Simulation summary

Within r2SCAN meta-GGA, cubic Sc2FeRh (Fm-3m) is found to have a magnetization M of 0.00 μ_B/atom.
Within r²SCANh, SrPd3O4 (Pm-3n) is found to have a magnetization M of 0.00 μ_B/atom.
Ti6Sn2C5 (P-3m1) was studied in r2SCAN meta-GGA, where its formation energy equals -0.82 eV atom⁻¹.
hexagonal Ti2ON (P-62m) was studied in r2SCAN meta-GGA, where its calculated density equals 5.03 g/cm3, its signed distance to the hull of all other phases (positive above) equals 136 meV atom⁻¹, its E_coh per atom equals 6.49 eV atom⁻¹ and its electronic density of states at the Fermi level N(E_F) equals 0.54 per eV per atom.
Within r²SCAN+rVV10, orthorhombic CsTmCdTe3 (Cmcm) is found to have a calculated density of 6.08 g/cm3 and a signed distance to the hull of all other phases (positive above) of -17 meV atom⁻¹. Experiment gives it a density of 6.036 g/cm³ (orthorhombic, calculated from X-ray cell).
monoclinic Na2Ti3O7 (P21/m) was studied in HSE06 hybrid DFT, where its formation energy equals -2.89 eV atom⁻¹. Experimentally, Na2Ti3O7 (P21/m) has a formation enthalpy of -3489.5 kJ/mol (298 K).
Within r2SCAN meta-GGA, the (101) facet of tetragonal Ba2HfTaO6 (P4/mmm) is found to have a specific surface energy of 1.40 J/m^2.
orthorhombic Si7C7H4 (Amm2) was studied in HSE06 hybrid DFT, where its calculated E_g equals 2.68 eV.
Within r2SCAN meta-GGA, cubic Ga (Fm-3m) is found to have a magnetization M of 0.00 μ_B/atom.
Within r²SCAN+rVV10, trigonal Ti3O (P-31c) is found to have a G-modulus of 54 GPa and an elastic modulus (E) of 146 GPa.
AuCrO2 (R-3m) was studied in HSE06 hybrid DFT, where its calculated E_g equals 2.25 eV.
Sc22Hf16N39 (P3m1) was studied in r²SCAN+rVV10, where its average volume per atom equals 11.4 Å^3/atom.
Within r²SCAN+rVV10, tetragonal LiBaAgSnS4 (I-4) (face: (0 0 1)) is found to have a weighted surface energy γ̄ (Wulff shape) of 0.60 J/m^2, an area fraction of the dominant facet family in the Wulff shape of 36 %, a flatness of the Wulff construction of 1, an elongation of the equilibrium morphology of 1.12, an ECS sphericity of 0.93 and an energy of formation of a 5 nm nanocrystal of -1.080 eV atom⁻¹.
Within r2SCAN meta-GGA, the (111) facet of half-Heusler NbRuSb (remark: may be polar) is found to have a specific surface energy of 1.98 J/m^2.
Within r2SCAN meta-GGA, rhombohedral Ni8Sb11Te5 (R3) is found to have a calculated E_g of 0.00 eV.
Within r2SCAN meta-GGA, the (010) facet of monoclinic Zn7HfTaO4N5 (Cc) (remark: on (010), C next to Hf, H to O) is found to have an E_ads(dissociated CH4, adjacent fragments, r2SCAN) of -0.50 eV.